DFT results

| Formula | Space group | System | Method | Mean outward shift of the defect site's first shell of neighbours [Å] | Largest shift of a host atom [Å] |
|---|---|---|---|---|---|
| tetragonal PtCuAl₂ | P4/mmm, #123 | Pt_Cu⁰, 32-atom cell | DFT-PBEsol | 0.024 | 0.051 |
| alpha-BiB3O6 | C2 | neutral O vacancy (site 2 of 3), 30-atom cell | DFT-PBE | -0.076 | 0.549 |
| trigonal MgZnO₂ | P3m1, #156 | V_O⁰ (site 6 of 6), 36-atom cell | DFT-PBEsol | -0.225 | 0.313 |
| MgCd2Zn3O6 | Cm | neutral Cd vacancy (site 2 of 2), 36-atom cell | DFT-r2SCAN | 0.054 | 0.242 |
| ScGaAl2O6 | R3 | neutral Sc vacancy, 40-atom cell | DFT-PBE | 0.119 | 0.249 |
| hexagonal TaNbC₂ | P6̄m2, #187 | V_Nb⁰, 32-atom cell | DFT-PBEsol | 0.034 | 0.097 |
| triclinic CoNiSi₄ | P1̄, #2 | V_Ni⁰, 36-atom cell | DFT-PBEsol | -0.090 | 0.123 |
| trigonal InAlN₂ | P3m1, #156 | V_N⁰ (site 5 of 6), 36-atom cell | DFT-PBEsol | 0.026 | 0.351 |
| wurtzite BP | - | V_B⁰, 48-atom cell | DFT-PBEsol | -0.048 | 0.069 |
| trigonal NbMoSSe₃ | P3m1, #156 | V_S⁰, 24-atom cell | rev-vdW-DF2 | 0.173 | 0.310 |
| rhombohedral Ru₂RhNiAl₄ | R3̄m, #166 | Al_Ru⁰, 32-atom cell | DFT-PBE | 0.023 | 0.193 |
| Ag11CuSn4 | Fmm2 | neutral Sn vacancy (site 1 of 2), 32-atom cell | DFT-r2SCAN | -0.054 | 0.112 |
| monoclinic SnGe₄ | C2/m, #12 | Sn_Ge⁰ (site 2 of 4), 30-atom cell | DFT-r2SCAN | 0.132 | 0.135 |
| orthorhombic CoNi₂B₃ | Amm2, #38 | V_B⁰ (site 3 of 4), 36-atom cell | DFT-PBE | -0.016 | 0.075 |
| monoclinic In₅P₄As | Cm, #8 | V_P⁰ (site 4 of 4), 30-atom cell | DFT-PBE | -0.234 | 0.355 |
| tetragonal LaSc₂S₄I | P4/mmm, #123 | V_Sc⁰, 32-atom cell | DFT-r2SCAN | 0.122 | 0.134 |
| monoclinic In₅GaAs₃Sb₃ | Pm, #6 | As_Sb⁰ (site 1 of 3), 24-atom cell | DFT-PBEsol | -0.116 | 0.144 |
| monoclinic Ge₃Si₇ | Cm, #8 | V_Si⁰ (site 1 of 7), 30-atom cell | DFT-PBE | -0.242 | 0.402 |
| rhombohedral PbSnTe₂ | R3̄m, #166 | Te_Pb⁰, 28-atom cell | DFT-PBEsol | -0.081 | 0.125 |
| In4S5Se | C2 | neutral S-on-Se antisite, 40-atom cell | DFT-r2SCAN | -0.067 | 0.102 |
| Ge3Si3N8 | Imm2 | neutral Si vacancy (4-fold site), 28-atom cell | DFT-PBE | 0.340 | 0.468 |
| orthorhombic Ni₃Sn | Pmmn, #59 | V_Ni⁰ (site 1 of 2), 32-atom cell | DFT-PBEsol | -0.018 | 0.125 |
| half-Heusler TiNiSn | F-43m | neutral Ti vacancy, 24-atom cell | DFT-PBEsol | 0.053 | 0.053 |
| Co2FeSi | Fm-3m | neutral Fe vacancy, 32-atom cell | DFT-PBEsol | 0.002 | 0.044 |